DFT results

Crystal & Symmetry & System & Theory & Remark & Result \\
\hline
MgCd2ZnTe4 & I-4 & - & MACE-MPA-0 (machine-learned potential) & - & polycrystalline shear modulus in the Voigt-Reuss-Hill approximation 13.81 GPa; Young's modulus (Voigt–Reuss–Hill average) 36.78 GPa; second-order elastic constant C11 47.20 GPa; second-order elastic constant C12 30.87 GPa; second-order elastic constant C13 31.16 GPa; second-order elastic constant C33 46.78 GPa \\
HfVSe4 & P2_1/c & (001) surface plane, thickness t = 6.0 Å & GGA-PBEsol & - & mean nearest-neighbor separation 2.403 Å; geometric slab thickness excluding atomic radii 4.524 Å; shortest interatomic contact 2.333 Å \\
InAl2PAs2 & I-4m2 & (100) surface, 10.1 Å film & LDA & doubtful: it includes the strain energy of another functional's geometry & surface energy per unit area 0.85 J/m2 \\
RuCoAl2 & R-3m & tin dopant on an aluminum site (next to 2 Co and 6 Ru), x_Sn = 25% & r²SCAN & - & a 4.204 Å; lattice parameter c 20.74 Å; average of the 8 shortest interatomic distances from the doping site 2.625 Å; volume change per atom 7.202 % \\